Compound  Space group  System  Method  Remark  Result
dissociation of adsorbed Si3H8 into adsorbed SiH3SiH2SiH2 and adsorbed H on the Si-terminated (011) surface of IrSi (b < a < c setting) precovered with 7.6 Si per nm²  -  1.57 nm² of surface per periodic cell  rev-vdW-DF2  -  Si-H distance in the transition state (breaking bond) 1.70 Å; magnitude of the transition state's imaginary frequency (rigid slab) 149 cm-1; net Bader charge on the adsorbate in the transition state -0.26 e; zero-point correction to the forward barrier -0.07 eV
clean amorphous HfO2 surface  -  Cl atom (in Cl3Hf; bonded to Hf; Cl-Hf 2.35 Å) of reacted HfCl4 (split into Cl3Hf (on Hf and O) and Cl (on Hf)), surface concentration Γ = 0.84 nm⁻²  r²SCAN on r²SCAN+rVV10 geometries  one small patch, and a learned potential made the glass; other products may be lower  Bader charge of Cl (ground state) -0.62 e; Bader charge of Cl (with the core hole, counting its charge) 0.10 e; adsorbate's gain of Bader electrons with the core hole (which overstates the charge transfer) 0.23
θ-Al2O3  C2/m, No. 12  vacancy–hydrogen defect pair (V_{O}–H_{i}), charge 0, spin 1/2, on the O site with 3 Al at a mean 1.79 Å, about Cs symmetry, nucleus: O with 3 Al at 1.76 to 1.87 Å, 3.07 Å from the atom with the most spin  hybrid DFT (HSE06)  this charge is never the stable one  isotropic ¹⁷O hyperfine coupling a -14.7 MHz; axial ¹⁷O hyperfine coupling b (A∥ = a + 2b) -2.26 MHz; quadrupole coupling eQVzz/h of ¹⁷O 3.12 MHz; field-gradient asymmetry η 0.20; net spin on the atom (in its Voronoi cell) 0.025 electrons; net s spin on the atom (in its PAW sphere) 0.002 electrons
amorphous indium gallium zinc oxide with an atomic ratio of In:Ga:Zn = 2:1:1  -  O atom (of a hydroxyl; neighbours Zn at 2.06 Å (which has 4 O), In at 2.23 Å (5 O), In at 2.42 Å (6 O); H at 0.978 Å; 0.98 Å from the defect) at interstitial H (charge +1; as a hydroxyl; nearest metals Zn at 2.5 Å, In at 2.7 Å, In at 2.8 Å, In at 3.2 Å and In at 3.2 Å), spectrum broadened by 1 eV, photon energies calibrated using the experimental ZnO peak  r²SCAN with half a core hole  not checked against measurements; a learned potential made the glass  peak cross-section of the O K-edge absorption (1st of 2 peaks) 1.29 Mb; peak cross-section of the O K-edge absorption (2nd of 2 peaks) 0.50 Mb
near-interfacial oxygen vacancy in the HfO2/Ge(001) system  -  1.1 Å into the amorphous HfO2 from interface 2, the lower (001) face of Ge against HfO2, at a site bonded to 1 Ge + 1 Hf  hybrid DFT (HSE06)  one site in one model; one charge is only metastable; this method missed its lab check  transition level above valence band of Ge (-1/-2) 1.39 eV; transition level below conduction band of Ge (-1/-2) -0.72 eV; transition level above valence band of amorphous HfO2 (-1/-2) 3.17 eV; transition level below conduction band of amorphous HfO2 (-1/-2) 2.39 eV
amorphous indium gallium zinc oxide with an atomic ratio of In:Ga:Zn = 1:4:1  -  O atom (of a hydroxyl; neighbours Zn at 2.01 Å (which has 4 O), Ga at 2.01 Å (5 O); H at 0.966 Å; 0.97 Å from the defect) at interstitial H (charge +1; as a hydroxyl; nearest metals Ga at 2.4 Å, Ga at 2.4 Å, Zn at 2.4 Å, Ga at 2.8 Å and Zn at 3.1 Å), spectrum broadened by 1 eV, photon energies calibrated using the experimental ZnO peak  LAK with a full core hole on r²SCAN geometries  such values missed their lab check; a learned potential made the glass  onset of the O K-edge absorption (where the cross-section reaches 0.25 Mb) 533.51 eV; centroid of the O K-edge absorption (over 528 to 548 eV) 539.49 eV; peak energy of the O K-edge absorption (1st of 3 peaks) 535.6 eV; peak energy of the O K-edge absorption (2nd of 3 peaks) 539.0 eV; peak energy of the O K-edge absorption (3rd of 3 peaks) 543.1 eV
hydroxylated α-cristobalite SiO2(101) (single silanols, 4.9 OH/nm²)  -  B atom (in a molecule with no bond to the surface; bonded to 3 O) of intact adsorbed B(OMe)3, surface concentration Γ = 0.61 nm⁻²  HSE06 ΔSCF on r²SCAN+rVV10 geometries  its lab check passed, but had no case like this  core-level B 1s binding energy (from the vacuum level of the adsorbate-free surface, calibrated to one measured line) 198.56 eV
tetragonal Zn2SnO4  P4122, No. 91  magnesium replacing tin (Mg_{Sn})  DD-RSH-CAM  -  distance from the Mg atom to its nearest neighbour, O (charge -2) 2.03 Å; displacement of the Mg atom from the lattice site (charge -2) 0.03 Å
single boron atom on the (110) face of copper  -  -  r²SCAN+rVV10  -  distance to the nearest Cu atom (at the easiest hop's saddle) 1.95 Å; height above the clean surface's outermost atom (at the easiest hop's saddle) 0.41 Å; Bader charge (at the easiest hop's saddle) -0.17 e; magnitude of its Hirshfeld spin moment (at the easiest hop's saddle) 0.00 μB
2H-AlN  -  beryllium–vacancy defect pair (Be_{Al}–V_{N}), total spin moment of 1 μB in the +1 charge state and 0 μB in the 0 charge state  DFT (r2SCAN)  this method missed its lab check  transition level above valence band (+1/0) 1.24 eV; transition level below conduction band (+1/0) 3.67 eV
SiO2/4H-SiC(11-20) system with nitrogen incorporation  -  Si atom (bonded to 1 H at 1.83 Å and 4 C at 1.89 to 1.94 Å; bonded to the added H; 3.8 Å into the 4H-SiC from the interface) at interstitial H (charge -1; 3.7 Å into the 4H-SiC from the interface) in a stack  HSE06 ΔSCF  atoms' shifts narrowly missed their lab check; one small model of the interface; the frozen core made Si's shifts 12% too large in test molecules  core-level Si 2p binding-energy shift (relative to the mean line inside the 4H-SiC without the defect) -0.56 eV
solid Pt(C8H8F6NO2)2 (C8H8F6NO2 has SMILES COCCN=C(C=C([O-])C(F)(F)F)C(F)(F)F)  -  molecular crystal, space group P-1, 2 formula units per primitive cell, hypothetical packing copied from the Pd analogue, an ordered model of a disordered crystal  r²SCAN+rVV10//rev-vdW-DF2  the same calculation in rev-vdW-DF2 missed its lab check on differences between like compounds  sublimation enthalpy at 298 K 163.7 kJ/mol
hexagonal La2O3  P-3m1  Sr on La's site next to Y on La's site, charge 0, spin 1/2, about C1 symmetry, nucleus: Sr with 7 O at 2.42 to 2.88 Å, part of the defect, 2.72 Å from the atom with the most spin  PBEsol on HSE06 geometries  a lower, rearranged state exists  quadrupole coupling eQVzz/h of ⁸⁷Sr 50.9 MHz; net spin on the atom (in its Voronoi cell) -0.004 electrons
tetragonal Ti2N  P42/mnm, No. 136  chromium diffusion via vacancies, on the Ti sublattice, in a pair with one Ti vacancy  RPBE on r²SCAN geometries  -  magnetic moment of Cr (in the lowest state) 1.19 μB
SrTiO3 (perovskite, 8 f.u. cell, 2 Ca in place of Sr, 2 Hf in place of Ti)  -  space group P1, single quasi-random configuration, relaxed stress-free cell, referred to pseudocubic axes a ≤ b ≤ c  PBEsol on r²SCAN+rVV10 geometries  not checked against measurements  mean Born effective charge of Ca along a 2.54 e; mean Born effective charge of Ca along b 2.49 e; mean Born effective charge of Ca along c 2.53 e; mean Born effective charge of Sr along a 2.52 e; mean Born effective charge of Sr along b 2.53 e; mean Born effective charge of Sr along c 2.56 e
gas-phase reaction Ru(C2H5)Cp(CO)2 + SiF(OH)(OSiH3)2 → Ru(OSiF(OSiH3)2)Cp(CO)2 + C2H6  -  second reactant: a molecular model of a silanol beside a fluoride; surface modeled: silica  ωB97M-V//ωB97X-D3(BJ)  -  Eckart tunneling factor at the highest transition state (100 °C) 1.8; Eckart tunneling factor at the highest transition state (200 °C) 1.4; Eckart tunneling factor at the highest transition state (300 °C) 1.3; Eckart tunneling factor at the highest transition state (400 °C) 1.2
Al impurity at the Σ7 (321)[-111] symmetric tilt grain boundary of face-centered cubic Ir  -  one impurity atom per 0.83 nm²  DFT (r2SCAN)  only its sign was checked against measurements  Rice-Wang change in the work of separation per solute atom (negative if embrittling) (solute left where the cleavage finds it) -0.42 eV; change in the work of separation per area (solute left where the cleavage finds it) -0.08 J/m²
O vacancy in Mo(110)/m-HfO2(010)/Mo(110)  -  in m-HfO2, 6.6 Å from the outermost atomic plane of the electrode at interface 2, coordinated by 4 Hf, 9.4×10¹³ cm⁻²  LAK  one site in one model; only metastable here; not checked against measurements  formation energy at the electrode's Fermi level (against O2 molecules) 6.65 eV; scavenging energy to move this site's O into the electrode (negative if favourable) (between the electrode's inner atoms) 6.04 eV; energy to move this site's O to the nearer interface (negative if favourable) 1.72 eV
amorphous In-Ga-Zn oxide (In:Ga:Zn = 2:1:2)  -  O atom (bonded to 2 In and 1 Zn; 3.30 Å from the defect) at an O vacancy holding two H (charge 0; as two H on metals; the missing O was bonded to 1 In, 1 Ga and 1 Zn; nearest metals Ga at 1.7 Å, Zn at 2.1 Å, In at 2.2 Å, Zn at 3.4 Å and Ga at 3.5 Å)  HSE06 on r²SCAN geometries  such values missed their lab check; a learned potential made the glass  quadrupole coupling C_Q of ¹⁷O 3.07 MHz
Al(CH2CHCH2)Cl2* → Al(CH2CHCH2)Cl* + Cl* on the Al-terminated NiAl(100) surface  -  -  optB88-vdW//rev-vdW-DF2  the same calculation in rev-vdW-DF2 missed its lab check  activation barrier from the adsorbed reactant 0.01 eV; energy of the transition state relative to the gas-phase reactant -3.31 eV
anatase TiO2  -  magnesium–hydrogen defect pair (Mg_{Ti}–H_{i}), charge 0, spin 1/2, about Cs symmetry, nucleus: Mg with 6 O at 2.04 to 2.18 Å, part of the defect, 2.18 Å from the atom with the most spin  DD-PBE0 on HSE06 geometries  this charge is never the stable one; the isotropic part lacks core polarization  isotropic ²⁵Mg hyperfine coupling a 1.44 MHz; axial ²⁵Mg hyperfine coupling b (A∥ = a + 2b) -0.26 MHz
interstitial O near SiO2 on polar Al0.25Ga0.75N faces  -  5.7 Å into the amorphous SiO2 from interface 2, the N face, (000-1), of Al0.25Ga0.75N against SiO2, bonded to 1 O + 1 Si at charge +1, bonded to 1 Ga + 1 Si at charge -2, Fermi level at the VBM of Al0.25Ga0.75N, against O2 molecules  hybrid DFT (HSE06)  one site in one model; includes a wider rearrangement of the stack; the defect moves or rebonds away from this site; not converged with the cell's size; its depth differs with its charge; not checked against measurements  formation energy (charge -2) 6.21 eV
bond-breaking step that turns adsorbed CHCHCHCHCH into adsorbed CHCHCCHCH plus hydrogen adatom on Co/Si-terminated CoSi2(110)  -  -  r²SCAN+rVV10//rev-vdW-DF2  not checked against measurements  reaction energy (each species adsorbed separately) -0.94 eV
decomposition of adsorbed Hf(NH2)Br4 to adsorbed HfBr4 and adsorbed NH2 on Hf/N-terminated HfN(100)  -  -  rev-vdW-DF2  -  Hf-N distance in the transition state (breaking bond) 2.96 Å; magnitude of the transition state's imaginary frequency (rigid slab) 181 cm-1; net Bader charge on the adsorbate in the transition state -1.30 e; zero-point correction to the forward barrier -0.01 eV
a-CaMgSi2O6  -  one H2O molecule, at one cell's bottleneck, in a ring of 3 Ca, 1 Mg, 2 Si and 6 O atoms, centred 1.14 Å from the nearest atom of the undisturbed glass, closest contact H to O 1.37 Å, at the transition state  r²SCAN+rVV10  a learned potential made the glass; bonds of the glass change; for the intact gas, which may also react with the glass; a lower path may be missing  harmonic wavenumber of the guest with the glass held still (7th highest mode) 420 cm-1; harmonic wavenumber of the guest with the glass held still (8th highest mode) 300 cm-1
Al2O3 on GaN(0001)  -  Ga atom (bonded to 1 H at 1.82 Å and 4 N at 1.98 to 2.06 Å; bonded to the added H; 3.4 Å into the GaN from the interface at the Ga face (0001) of GaN) at interstitial H (charge -1; 2.7 Å into the GaN from the interface at the Ga face (0001) of GaN) in a stack  r²SCAN ΔSCF on HSE06 geometries  atoms' shifts narrowly missed their lab check; one small model of the interface; the glass has partly ordered  core-level Ga 2p binding-energy shift (relative to the mean line inside the GaN without the defect) -0.59 eV
Mn at the Σ7 (321)[-111] symmetric tilt grain boundary in bcc Mo  -  substituting for Mo, 1.08 solute atoms per nm²  DFT (r2SCAN)  -  shortest Mn-Mo distance 2.47 Å; Bader charge of the Mn solute -0.02 e; expansion normal to the boundary, relative to the clean one -0.06 Å
β-ZrF4(100) with one added ZrF4 unit  -  reaction Zr* + 4 F* + 2 SiBr4(g) → ZrF2Br2(g) + 2 SiFBr3(g) at the added Zr atom (originally bonded to 6 F), simulation cell with a 1.54 nm² cross-section parallel to the surface  ωB97M-V//r²SCAN+rVV10  r2SCAN+rVV10 missed its lab check on which materials etch  overall reaction energy per atom removed 1.40 eV
reaction Rh(Me-amd)(CO)2* → Rh(CO)2* + Me-amd* on Rh(111) precovered with 11.4 Al per nm²  -  1.57 nm² cell, Me-amd: N,N'-dimethylacetamidinate  RPBE//rev-vdW-DF2  the layer has a lower arrangement that the search missed; the surface itself rearranges; the search may have missed a lower arrangement of the layer; no saddle, as the path falls straight to the products; the top lies below the separated reactants or products  energy of the proposed path's top relative to the gas-phase reactant -2.16 eV
reaction Ru(CH3)Cp(CO)2* → Ru(CH3)Cp(CO)* + CO* on Ru(0001) precovered with 7.5 CO per nm²  -  1.59 nm² of surface per periodic cell  optB88-vdW//rev-vdW-DF2  the same calculation in rev-vdW-DF2 missed its lab check on clean surfaces' barriers  activation barrier from the adsorbed reactant 0.31 eV; energy of the transition state relative to the gas-phase reactant -1.91 eV; energy of the transition state less that on the clean surface, both relative to the gas 0.66 eV
cyclopentadienyl tris(dimethylamido)zirconium on clean Ti(0001)  -  associative (non-dissociative) adsorption at 0.84 nm⁻²  r²SCAN+rVV10  partly dissociated, with a bond stretched by over 18%; may include a change of the slab's magnetic state; the slab's magnetism is unchecked; the slab's magnetism is probably much exaggerated; at best metastable, as a reacted form is lower in r2SCAN+rVV10  work function change on adsorption -1.48 eV; magnitude of the adsorbate's Hirshfeld spin moment 0.66 μB
hexagonal MoC  P-6m2, No. 187  rhenium replacing molybdenum (Re_{Mo})  optB86b-vdW on r²SCAN geometries  not checked against measurements  solution energy (against bulk Re and bulk Mo) 0.05 eV